DFT results

Compound & Case & Theory & Remark & Shift in adsorption energy vs. the clean surface (positive if weaker) [eV] \\
\hline
SiHCl$_{3}$ adsorbed on (100)-oriented, Co/Si-terminated CoSi after prior adsorption of 3.4 CH$_{2}$CHCH$_{2}$ per nm² & surface cell area 1.17 nm² & optB88-vdW//rev-vdW-DF2 & the same calculation in rev-vdW-DF2 missed its lab check on clean surfaces; the layer rearranges into a higher form than its reference, and a lower one may exist; a pose with a barely broken bond is lower; an adsorbed state may be short-lived; it may split as it lands & 0.32 \\
HCO adsorbed on the Ru(10$\bar{1}$5) surface with 1.8 preadsorbed acetylacetonate ligands per nm² & 1.69 nm² cell, acac: acetylacetonate & RPBE//rev-vdW-DF2 & the same calculation in rev-vdW-DF2 missed its lab check on clean surfaces; the clean surface's cell may differ in width & -0.04 \\
N$_{2}$(ads) on (CH$_{3}$)$_{3}$CN-precovered Mo(110) with a (CH$_{3}$)$_{3}$CN areal density of 2.9 × 10^14 cm⁻² & surface cell area 1.75 nm² & rev-vdW-DF2 & this method missed its lab check on clean surfaces; the clean surface's cell may differ in width & 0.12 \\
Rh(acac)(CO)2 adsorbed on Rh(211) precovered with 1.7 acac per nm² & 1.78 nm² cell, acac: acetylacetonate & rev-vdW-DF2 & this method missed its lab check on clean surfaces; an adsorbed state may be short-lived; it binds differently on the clean surface & 0.97 \\
SiHI2 adsorbed on Si-terminated IrSi(011) (axes b < a < c) precovered with 8.9 Cl per nm² & 1.57 nm² cell & optB88-vdW//rev-vdW-DF2 & the same calculation in rev-vdW-DF2 missed its lab check on clean surfaces; an adsorbed state may be short-lived & 1.12 \\
atomic H adsorbed on Si-terminated tetragonal MoSi$_{2}$(112) precovered with 1.8 C$_{6}$H$_{6}$ per nm² & surface cell area 1.65 nm² & rev-vdW-DF2 & this method missed its lab check on clean surfaces; an adsorbed state may be short-lived; the clean surface's cell may differ in width & 0.16 \\
Cu(acac)2 adsorbed on Al-terminated θ-CuAl2(001) precovered with 10.9 O per nm² & 1.83 nm² cell, acac: acetylacetonate & rev-vdW-DF2 & this method missed its lab check on clean surfaces; the surface itself rearranges; the layer rearranges into a lower form than its reference; an adsorbed state may be short-lived; it may split as it lands; the layer has a lower arrangement that the search missed; the clean surface was searched harder than the layer; it binds differently on the clean surface & 0.51 \\
IrF6 adsorbed on Ir(111) precovered with 5.8 CO per nm² & 1.03 nm² cell & RPBE//rev-vdW-DF2 & the same calculation in rev-vdW-DF2 missed its lab check on clean surfaces; it binds differently on the clean surface & 0.97 \\